DFT results

The reaction GeH4(g) → GeH3* + H* (dissociative adsorption) at the two atoms of one dimer (bare Si and bare Si) on clean Si(001)-2×1, strained by −3.0% in its plane (2.22 nm² cell) was studied in transition-state theory on rev-vdW-DF2//r²SCAN+rVV10 (remark: r2SCAN+rVV10 missed its lab check on barriers), where its log10 of the rate constant of crossing the barrier in s⁻¹ (from the adsorbed state, 800 °C) equals 10.2 and its log10 of the rate constant of crossing the barrier in s⁻¹ (from the adsorbed state, 1000 °C) equals 10.5.
Within transition-state theory on r²SCAN+rVV10, the reaction O-H* + InCl3 → O-InCl2* + HCl (first ligand exchange) on amorphous InGaZnO₄ with 6.9 × 10¹⁴ OH groups/cm² (slab area 1.16 nm² per cell) (remark: this method missed its lab check on barriers; a lower path may exist; one patch of a glass that a learned potential made; the products lie above the transition state) is found to have a log10 of the rate constant of crossing the barrier in s⁻¹ (from the adsorbed state, 100 °C) of -3.4, a log10 of the rate constant of crossing the barrier in s⁻¹ (from the adsorbed state, 200 °C) of 0.2, a log10 of the rate constant of crossing the barrier in s⁻¹ (from the adsorbed state, 300 °C) of 2.5 and a log10 of the rate constant of crossing the barrier in s⁻¹ (from the adsorbed state, 400 °C) of 4.2.